Computed values

| formula | case | functional | remark | result |
|---|---|---|---|---|
| aluminum nitride (AlN) | aluminum-site chromium (Cr(Al)), charge -1, spin 2, about C3v symmetry, nucleus: Cr with 4 N at 2.03 to 2.07 Å, part of the defect and with the most spin | HSE06 | transition-metal guests' couplings missed their lab check; the orbital term is left out, and may be large | isotropic ⁵³Cr hyperfine coupling a 21.9 MHz; axial ⁵³Cr hyperfine coupling b (A∥ = a + 2b) 6.56 MHz |
| the gas-phase dissociative ionization e⁻ + GaF3(SMe2) → GaF3 + Me2S⁺ + 2 e⁻ | - | CCSD(T)//ωB97X-D3(BJ) | not checked against measurements | thermochemical threshold energy at 0 K 9.97 eV |
| gas-phase ion-pair formation e⁻ + Zr(SiH3)(NMe2)3 → Zr(SiH3)(NMe2)2⁻ + NMe2⁺ (rearranged) + e⁻ | - | B2GP-PLYP-D3(BJ)//ωB97X-D3(BJ) | not checked against measurements | thermochemical threshold energy at 0 K 9.43 eV |
| hydroxylated w-ZnO(0001) with a bridging OH coverage of 5.6 nm⁻² | surface Zn atom (bonded to 4 O; 1.4 Å below the adsorbate-free surface's top heavy atom) beside the adsorbed product of the step OH* + NH3 → NH2* + H2O, adsorption density 0.92 nm⁻² | r²SCAN ΔSCF on r²SCAN+rVV10 geometries | the slab has an unscreened polarization field; the product may have lower forms | final-state (screening) part of the Zn 2p3/2 shift (relative to the substrate's own line) 0.19 eV |
| bare In₀.₅Ga₀.₅As(110) surface | intact adsorbed HfCl4, adsorption density 0.69 nm⁻² | r²SCAN on r²SCAN+rVV10 geometries | the alloy is an ordered stand-in | shift of the vacuum level by the adsorbate (relative to the adsorbate-free surface) 0.41 eV |
| rearranged form of bare β-Si3N4(0001), after replacing 2.0 N per nm² by 3 Br each | reaction N(surface) + 3 HBr(g) → 3 Br(surface) + NH3(g), 1.50 nm² cell | RPBE//r²SCAN+rVV10 | not checked against measurements; a rebuilt layer, which a real surface needn't reach; its edge-sharing tetrahedra may be unusually reactive | mean reaction energy (from zero up to this coverage) -5.86 eV; mean reaction energy (from 1.3 per nm² up to this coverage) -6.32 eV |
| reaction in which HF₂⁻ cleaves the Si–O bond of the borosilicate glass model fragment SiF₃-OB(OH)₂ in an aqueous medium | 3 extra explicit H2O, [etchant] = 1 M, associative pathway | ωB97M-V/C-PCM//B3LYP-D4 | this method missed its lab check | Gibbs energy of the second intermediate relative to the separated reactants (adduct, 25 °C) -24.0 kJ/mol |
| amorphous oxide of Ga and Zn in the atomic ratio 1:2 | O atom (bonded to 1 Ga and 3 Zn; 3.89 Å from the defect) at an O vacancy (charge +2; the missing O was bonded to 1 Ga and 3 Zn; nearest metals Zn at 2.5 Å, Zn at 2.7 Å, Zn at 2.8 Å, Zn at 2.9 Å and Ga at 3.0 Å) | LAK on r²SCAN geometries | such values missed their lab check; a learned potential made the glass; includes a lasting rearrangement of the glass | quadrupole coupling C_Q of ¹⁷O -3.28 MHz |
| single Mn adatom on bare CoSi2(111), ending in a Si-Co-Si trilayer | - | RPBE | the same calculation in r2SCAN+rVV10 missed its lab check on barriers | hopping diffusion barrier in the easiest direction 1.215 eV |
| gaseous LaCl2 | name: lanthanum dichloride | G0W0@ωB97X-D3(BJ)//ωB97X-D3(BJ) | not checked against measurements | binding energy of occupied level 1 (counted from the highest, with levels of like energy grouped) 6.1 eV; binding energy of occupied level 2 (counted from the highest, with levels of like energy grouped) 11.2 eV; binding energy of occupied level 3 (counted from the highest, with levels of like energy grouped) 11.4 eV; binding energy of occupied level 4 (counted from the highest, with levels of like energy grouped) 11.7 eV; binding energy of occupied level 5 (counted from the highest, with levels of like energy grouped) 11.9 eV; binding energy of occupied level 6 (counted from the highest, with levels of like energy grouped) 23.0 eV |
| a-In–Ga–Zn–O with cation ratio In:Ga:Zn = 1:1:4 | 8 non-hydroxyl O atoms (those within 4 Å of the defect) at interstitial H (charge -1; as a hydroxyl; nearest metals Zn at 2.5 Å, Zn at 2.5 Å, In at 2.7 Å, Zn at 2.7 Å and Zn at 2.8 Å) | r²SCAN | not checked against measurements; a learned potential made the glass; metals trap two of the electrons, and in HSE06 such forms are almost never as stable as charge +1; includes a lasting rearrangement of the glass; without the cell's charged background, about 0.2 eV higher per unit of positive charge | mean initial-state O 1s binding-energy shift (relative to the same atoms without the defect) -0.36 eV |
| Mo(110), with half a layer of O in threefold hollows (2×1) | C atom (in C13H17HfO; bonded to 3 C and Hf; one of 2 alike) of reacted Hf(MeCp)2Me(OMe) (split into C13H17HfO (on Mo and O) and CH3 (on Mo)), coverage 0.55 per nm² | RPBE ΔSCF on r²SCAN+rVV10 geometries | its lab check passed, but had no case like this; other products may be lower | core-level C 1s binding energy (from the Fermi level, calibrated to one measured line) 284.93 eV |